Simulation summary

Crystal	Symmetry	Theory	Calculated band gap [eV]
Ti4SiN3	P63/mmc	HSE06 hybrid DFT	0.00